Formula  System  Functional  Remark  BE(Mo 3d5/2) relative to the Fermi edge with single-line experimental calibration [eV]  Mo 3d5/2 binding energy shift relative to the substrate peak [eV]
bare Mo(110)  surface Mo atom (bonded to 10 Mo, and to Al of the adsorbate; 0.1 Å below the adsorbate-free surface's top heavy atom; one of 2 alike) beside reacted AlMe2(OiPr) (split into C4H10AlO (on Mo) and CH3 (on Mo)), coverage 0.89 per nm²  RPBE ΔSCF on r2SCAN+rVV10 geometries  its lab check passed, but had no case like this; other products may be lower  227.43  -0.47